We ran DFT (r2SCAN) on OsSi2P4 (Cm, monoclinic) and found that its theoretical band gap is 0.7 eV.